DFT results

bare Ru(0001), H2O adsorbed on a full inhibitor layer of aniline (bound by aniline → C6H6N* + ½ H2; 1.9 per nm²), 1.57 nm² cell by transition-state theory on r²SCAN+rVV10 (remark: this method missed its lab check on layers' densities and losses) -> Arrhenius activation energy of molecular desorption (250 °C) 0.91 eV, log10 of the prefactor of molecular desorption in s⁻¹ (250 °C) 16.8, log10 of the rate constant of molecular desorption in s⁻¹ (150 °C) 6.0, log10 of the rate constant of molecular desorption in s⁻¹ (250 °C) 8.1, log10 of the rate constant of molecular desorption in s⁻¹ (350 °C) 9.5, log10 of the rate constant of molecular desorption in s⁻¹ (450 °C) 10.5
a-HfO2 with an OH site density of 6.7 sites/nm², diethyl sulfide adsorbed, 1.19 nm² of surface per supercell by transition-state theory on r²SCAN+rVV10 (remark: not checked against measurements; one patch of a glass that a learned potential made) -> Arrhenius activation energy of molecular desorption (250 °C) 1.09 eV, log10 of the prefactor of molecular desorption in s⁻¹ (250 °C) 16.9, log10 of the rate constant of molecular desorption in s⁻¹ (150 °C) 3.9, log10 of the rate constant of molecular desorption in s⁻¹ (250 °C) 6.4, log10 of the rate constant of molecular desorption in s⁻¹ (350 °C) 8.0, log10 of the rate constant of molecular desorption in s⁻¹ (450 °C) 9.2
clean (110) surface of tungsten, tetrakis(tert-butoxo)hafnium adsorbed on a full inhibitor layer of ethanol (bound by EtOH → C2H5O* + ½ H2; 6.7 per nm²), less one molecule per cell,, 1.48 nm² of surface per supercell by transition-state theory on optB88-vdW//r²SCAN+rVV10 (remark: not checked against measurements; the reference layer relaxed to a lower form; with estimated vibrations) -> Arrhenius activation energy of molecular desorption (250 °C) 1.09 eV, log10 of the rate constant of molecular desorption in s⁻¹ (150 °C) 7.9, log10 of the rate constant of molecular desorption in s⁻¹ (250 °C) 10.4, log10 of the rate constant of molecular desorption in s⁻¹ (350 °C) 12.0
bare TiN(100) slab, octylphosphonic acid adsorbed, 1.78 nm² of surface per supercell by transition-state theory on rev-vdW-DF2//r²SCAN+rVV10 (remark: not checked against measurements; crowded by its periodic images; the adsorbed molecule has all but reacted) -> Arrhenius activation energy of molecular desorption (250 °C) 1.74 eV, log10 of the rate constant of molecular desorption in s⁻¹ (150 °C) 2.1, log10 of the rate constant of molecular desorption in s⁻¹ (250 °C) 6.1, log10 of the rate constant of molecular desorption in s⁻¹ (350 °C) 8.8, log10 of the rate constant of molecular desorption in s⁻¹ (450 °C) 10.7
a-Al2O3 with an OH site density of 7.2 sites/nm², bis(cyclopentadienyl)dihydridomolybdenum adsorbed on a full inhibitor layer of (dimethylamino)trimethylsilane (bound by SiMe3(NMe2) + H* → SiC3H9* + C2H7N; 2.7 per nm²), 1.11 nm² of surface per supercell by transition-state theory on r²SCAN+rVV10 (remark: not checked against measurements; one patch of a glass that a learned potential made; the slab has a lower form; with estimated vibrations) -> Arrhenius activation energy of molecular desorption (250 °C) 0.53 eV, log10 of the prefactor of molecular desorption in s⁻¹ (250 °C) 17.0, log10 of the rate constant of molecular desorption in s⁻¹ (150 °C) 10.8, log10 of the rate constant of molecular desorption in s⁻¹ (250 °C) 12.0, log10 of the rate constant of molecular desorption in s⁻¹ (350 °C) 12.8
amorphous SiO2 with 4.1 OH per nm², thiophene adsorbed, 1.45 nm² cell by transition-state theory on HSE06-D3(BJ)//r²SCAN+rVV10 (remark: not checked against measurements; one patch of a glass that a learned potential made; the reference surface relaxed to a lower form; the slab has a lower form) -> Arrhenius activation energy of molecular desorption (250 °C) 0.69 eV, log10 of the rate constant of molecular desorption in s⁻¹ (150 °C) 7.6, log10 of the rate constant of molecular desorption in s⁻¹ (250 °C) 9.2, log10 of the rate constant of molecular desorption in s⁻¹ (350 °C) 10.2, log10 of the rate constant of molecular desorption in s⁻¹ (450 °C) 11.0
a-Si3N4 with 4.3 NH2/nm² and 4.3 NH/nm², HfCl4 adsorbed on a full inhibitor layer of acetylacetone (enol) (bound by Hacac + NH2* → C5H7O2* + NH3; 3.4 per nm²), 1.16 nm² of surface per supercell by transition-state theory on r²SCAN+rVV10 (remark: not checked against measurements; one patch of a glass that a learned potential made; the slab has a lower form; with estimated vibrations) -> Arrhenius activation energy of molecular desorption (250 °C) 1.47 eV, log10 of the prefactor of molecular desorption in s⁻¹ (250 °C) 18.8, log10 of the rate constant of molecular desorption in s⁻¹ (150 °C) 1.3, log10 of the rate constant of molecular desorption in s⁻¹ (250 °C) 4.6, log10 of the rate constant of molecular desorption in s⁻¹ (350 °C) 6.9
Co(0001) with 1 ML of H in fcc hollow sites, butanethiol adsorbed, 0.84 nm² of surface per supercell by transition-state theory on optB88-vdW//r²SCAN+rVV10 (remark: not checked against measurements) -> Arrhenius activation energy of molecular desorption (250 °C) 0.58 eV, log10 of the rate constant of molecular desorption in s⁻¹ (150 °C) 9.7, log10 of the rate constant of molecular desorption in s⁻¹ (250 °C) 11.1, log10 of the rate constant of molecular desorption in s⁻¹ (350 °C) 11.9, log10 of the rate constant of molecular desorption in s⁻¹ (450 °C) 12.6
clean (111) surface of copper, bis(cyclopentadienyl)ruthenium adsorbed on a full inhibitor layer of pyridine (bound by pyridine → C5H4N* + ½ H2; 4.7 per nm²), 1.48 nm² of surface per supercell by transition-state theory on optB88-vdW//r²SCAN+rVV10 (remark: not checked against measurements; with estimated vibrations) -> Arrhenius activation energy of molecular desorption (250 °C) 0.60 eV, log10 of the rate constant of molecular desorption in s⁻¹ (150 °C) 9.1, log10 of the rate constant of molecular desorption in s⁻¹ (250 °C) 10.5, log10 of the rate constant of molecular desorption in s⁻¹ (350 °C) 11.4
clean (110) surface of molybdenum, HfCl4 adsorbed on a full inhibitor layer of trimethoxy(propyl)silane (bound by Si(nPr)(OMe)3 → SiC5H13O2* + CH2O* + ½ H2; 2.0 per nm²), less one molecule per cell,, 1.54 nm² of surface per supercell by transition-state theory on optB88-vdW//r²SCAN+rVV10 (remark: not checked against measurements; it binds more strongly between the inhibitors; with estimated vibrations) -> Arrhenius activation energy of molecular desorption (250 °C) 2.32 eV, log10 of the rate constant of molecular desorption in s⁻¹ (150 °C) -10.5, log10 of the rate constant of molecular desorption in s⁻¹ (250 °C) -5.2, log10 of the rate constant of molecular desorption in s⁻¹ (350 °C) -1.7
a-TiO2 with an OH site density of 4.1 sites/nm², MoF6 adsorbed, 1.46 nm² of surface per supercell by transition-state theory on r²SCAN+rVV10 (remark: not checked against measurements; one patch of a glass that a learned potential made) -> Arrhenius activation energy of molecular desorption (250 °C) 0.93 eV, log10 of the prefactor of molecular desorption in s⁻¹ (250 °C) 18.2, log10 of the rate constant of molecular desorption in s⁻¹ (150 °C) 7.1, log10 of the rate constant of molecular desorption in s⁻¹ (250 °C) 9.2, log10 of the rate constant of molecular desorption in s⁻¹ (350 °C) 10.7, log10 of the rate constant of molecular desorption in s⁻¹ (450 °C) 11.7
monoclinic ZrO2(-111), hydroxylated (4.5 bridging OH per nm²), tetrakis(dimethylamido)hafnium adsorbed on a full inhibitor layer of aniline (bound by aniline + OH* → C6H6N* + H2O; 2.3 per nm²), 1.33 nm² of surface per supercell by transition-state theory on HSE06-D3(BJ)//r²SCAN+rVV10 (remark: not checked against measurements; it binds more strongly between the inhibitors; rates may be too high at low temperature; with estimated vibrations) -> Arrhenius activation energy of molecular desorption (250 °C) 1.02 eV, log10 of the rate constant of molecular desorption in s⁻¹ (150 °C) 6.9, log10 of the rate constant of molecular desorption in s⁻¹ (250 °C) 9.3, log10 of the rate constant of molecular desorption in s⁻¹ (350 °C) 10.8